Simulation summary

formula & system & functional & mean tungsten-tungsten bond length to the surface before the kick [Å] & W–H internuclear separation for the bond holding it to the surface before the recoil is applied [Å] & q$_{Bader}$ of the kicked W (before the kick) [e] & average QTAIM charge of the H atoms directly bonded to it before the impulse [e] & average QTAIM charge of the W atoms directly bonded to it before the impulse [e] \\
\hline
surface obtained by adding 1.2 H atoms per nm² to bare W(110) & recoil ejection of W from the surface, 0 K, 0.85 nm² cell, W kicked outward along the normal, 10 W-W and 1 W-H bonds to the surface, 1.10 Å below the topmost atom & DFT-r2SCAN & 2.89 & 2.04 & 0.06 & -0.44 & 0.02 \\